Computed values

## Na2Cu2MgZnTe4 (space group Pm)
HSE06 with spin-orbit coupling results
HSE06 direct–fundamental gap difference including SOC: 0.00 eV
spin–orbit lowering of the HSE06 gap Eg: 0.17 eV

## PtCu₂I₅ (space group No. 87)
r2SCAN results
net spin moment: 0.0 μ_B/atom

## (C16H17ONTe)(C16H17O2N) (space group P1), (10-1) surface
r2SCAN+D4 results
surface energy σ: 0.1 J/m²

## CaLa2SnO6 (space group P21/c), (112) surface
r2SCAN+rVV10 results
surface energy σ: 1.3 J/m²

## AgLaSe (space group No. 194)
r2SCAN results
net spin moment: 0.0 μ_B/atom

## CoVO4 (space group Pnma)
r2SCAN+U results
volumetric mass density: 4.57 g/cm^3
ΔE vs. competing phases: 29 meV per atom

## Ti₄Cu₃LiO₁₂ (space group No. 204)
r2SCAN results
heat of formation: -2.4 eV atom⁻¹

## GaMo₂WB₃ (space group No. 63)
r2SCAN results
shear modulus G: 173 GPa
modulus of elasticity: 431 GPa

## Ta3Au2 (space group I4/mmm), (110) surface
r2SCAN+rVV10 results
electron work function: 5.0 eV

## HfSc₃C₂ (space group No. 164)
r2SCAN results
K0: 93 GPa

## ZrVB4 (space group Pbam), (211) surface
r2SCAN results
surface energy σ: 2.5 J/m²

## TaNd₂LaO₇ (space group No. 63)
HSE06 results
heat of formation: -3.5 eV atom⁻¹